{"compound": "Na2Li2PtO4", "space_group": "C2/m", "method": "DFT (PBEsol)", "total (electronic + ionic) dielectric constant": 8.1}
{"compound": "KSe₈", "space_group": "I4̄m2", "method": "MACE-MPA-0 (machine-learned potential)", "max. Γ phonon freq. (computed cell) [cm-1]": 261.4}
{"compound": "Mg₄SeTe₃", "space_group": "R3m", "system": "under biaxial strain of -2.4% in the (0001) plane", "method": "DFT (PBEsol)", "remark": "without LO-TO splitting", "highest Γ-point phonon frequency [cm-1]": 313}
{"compound": "Zn₄TeSe₃", "space_group": "Cm", "method": "MACE-MPA-0 (machine-learned potential)", "Poisson's ratio (Voigt–Reuss–Hill average)": 0.248, "longitudinal acoustic velocity (polycrystalline average) [km/s]": 2.616, "polycrystalline transverse sound velocity [km/s]": 1.515, "elastic Debye temperature θD [K]": 163.2}